Within vdW-DF3-opt1, Cs2P3 in Fmmm, orthorhombic is found to have a formation energy from the elements of -0.55 eV/atom.
Within HSE06+D3, a 2D form of Sb2S3 (diantimony trisulfide) in P-1, triclinic (layer count 1) is found to have a conduction-band effective mass of 0.61 mₑ.
Within BLYP, the Li_Ni defect in Ni3Cs2S4 in P6_3/mmc, hexagonal (substituted fraction x = 1/12) (remark: doubtful: the moment doesn't fit the electron count, so bands are partly filled on this k-mesh) is found to have a total spin magnetic moment of the cell of 0.838 μB and a highest spin moment of any atom of 0.236 μB.
The neutral Ag_Se defect in AgGaSe2 (silver selenogallate) in P-4m2, tetragonal (32-atom cell, chemical potentials of the pure elements) was studied in DFT-HSE06 (remark: doubtful: it includes the strain energy of another functional's geometry), where its ΔEf equals 3.05 eV.
InPt2La2 in P4/mbm, tetragonal was studied in DFT-PBEsol (remark: doubtful), where its electronic density of states near the Fermi level (within about 0.2 eV) equals 0.560 states/eV per atom.
Within DFT-HSE06, the Sb_Sn defect in SnPb2Se2Te in P3m1, trigonal (substituted fraction x = 1/4) is found to have a calculated largest gap near EF of 0.443 eV and a calculated E_LUMO − E_HOMO of 0.000 eV.
I substituting for Se (next to 3 Cr and 1 Cu) in CuCr4AlSe8 in F-43m (12.5% I) was studied in mBJ, where its total spin magnetic moment of the cell equals 11.09 μB and its highest spin moment of any atom equals 2.860 μB.
The (110) face of Al4Cu3Mn in P4/mmm, tetragonal (film 6.2 angstroms in thickness) was studied in HISS, where its electronic density of states near the Fermi level (within about 0.2 eV) equals 0.238 states/eV per atom, its spin polarisation in the vicinity of the Fermi level equals -26.03 % and its highest spin moment of any atom equals 4.267 μB.